PET-OMat-S (machine-learned potential) gives orthorhombic Sr2Ca2InBi (space group Pmm2, orthorhombic) a volume of 37.8 Å³ per atom.